Simulation summary

| compound | functional | remark | result |
|---|---|---|---|
| F-43m GaN(110) on P-3m1 SrMg2As2(10-11) | r²SCAN+rVV10 | - | work of separation 1.02 J/m²; shortest distance across 2.03 Å; interface dipole 1.46 eV |
| tetragonal TeO₂(101)/tetragonal PdS(001) stack | r²SCAN+rVV10 | - | work of separation 0.730 J/m²; shortest distance across 2.09 Å; interface dipole -1.03 eV |
| rhombohedral Ni₃S₂(101̄1)/cubic BaMoO₃(100) stack | r²SCAN+rVV10 | - | work of separation 1.54 J/m²; shortest distance across 2.13 Å; contact potential 1.44 eV |
| cubic GaSb(100)/tetragonal Cu₂CdSiTe₄(001) stack | r²SCAN+rVV10 | - | work of separation 1.05 J/m²; shortest distance across 2.51 Å; interface dipole 0.626 eV |
| tetragonal Hf₅Te₄(110)/cubic Au(111) stack | r²SCAN+rVV10 | - | work of separation 1.55 J/m²; shortest distance across 2.82 Å; contact potential -1.74 eV |
| tetragonal VNi₃(101)/tetragonal NaMgAs(101) stack, coincidence cell 3 | r²SCAN+rVV10 | this method failed a lab check: work of separation | work of separation 1.99 J/m² |
| cubic Al(100)/rhombohedral Sr₃V₂O₈(0001) stack, coincidence cell 2 | r²SCAN+rVV10 | this method failed a lab check: work of separation | work of separation 0.659 J/m² |
| I4mm Pb2ZrTiO6(110) [perovskite (100)] on Pbca PdSe2(001) | r²SCAN+rVV10 | - | work of separation 0.625 J/m²; shortest distance across 2.84 Å; interface dipole 0.154 eV |
| cubic CaO(100)/orthorhombic BaMgF₄(010) stack | r²SCAN+rVV10 | - | work of separation 0.520 J/m²; shortest distance across 2.37 Å; interface dipole -0.273 eV |
| cubic V₃Sb(111)/tetragonal TbVO₄(100) stack | r²SCAN+rVV10 | this method failed a lab check: work of separation | work of separation 2.23 J/m² |
| cubic Mo(100)/rhombohedral BaSnF₆(101̄0) stack | r²SCAN+rVV10 | this method failed a lab check: work of separation | work of separation 1.63 J/m² |
| tetragonal Na₄OI₂(001)/tetragonal ScVO₄(110) stack | r²SCAN+rVV10 | - | work of separation 0.311 J/m²; shortest distance across 2.44 Å; interface dipole -0.631 eV |
| rhombohedral Bi(011̄2)/orthorhombic Si₂CN₄(100) stack | r²SCAN+rVV10 | this method failed a lab check: work of separation | work of separation 0.558 J/m² |
| P63/mcm Hf5Al3N(10-10) on F-43m BeTe(110) | r²SCAN+rVV10 | this method failed a lab check: work of separation | work of separation 1.18 J/m² |
| Ni(001)/tungsten carbide-structured TaN(101̄0) interface | r²SCAN+rVV10 | - | work of separation 3.05 J/m²; work of adhesion (at most twice the metal's surface energy) 3.05 J/m²; contact angle 87.4 degrees; spacing 1.82 Å |
| tetragonal SrNb₄O₆(001)/monoclinic As₂Se₃(010) stack | r²SCAN+rVV10 | this method failed a lab check: work of separation | work of separation 0.947 J/m² |
| rhombohedral PdCoO₂(0001)/orthorhombic LaRhO₃(110) stack | r²SCAN+rVV10 | this method failed a lab check: work of separation | work of separation 2.63 J/m² |
| tetragonal BaWO₄(001)/tetragonal In₂S₃(001) stack | r²SCAN+rVV10 | - | work of separation 0.665 J/m²; shortest distance across 2.29 Å; interface dipole -0.911 eV |
| Fd-3m Mg2GeO4(111) on Pbcn MgNb2O6(100) | r²SCAN+rVV10 | - | work of separation 3.25 J/m²; shortest distance across 1.93 Å; interface dipole -0.0306 eV |
| cubic Au(111)/hexagonal CaP(101̄0) stack | r²SCAN+rVV10 | this method failed a lab check: work of separation | work of separation 1.88 J/m² |
| orthorhombic PtGe(001)/cubic Co₂FeAl(100) stack | r²SCAN+rVV10 | - | work of separation 3.28 J/m²; shortest distance across 2.23 Å; contact potential 0.574 eV |
| cubic KTaO₃(110)/cubic SrF₂(110) stack | r²SCAN+rVV10 | - | work of separation 0.894 J/m²; shortest distance across 2.45 Å; interface dipole 1.50 eV |
| cubic Ag(100)/cubic PdSb₂(100) stack | r²SCAN+rVV10 | - | work of separation 1.52 J/m²; shortest distance across 2.75 Å; contact potential -0.323 eV |
| cubic LaS(100)/cubic ScS(100) stack | r²SCAN+rVV10 | - | work of separation 0.751 J/m²; shortest distance across 2.82 Å; contact potential -0.621 eV |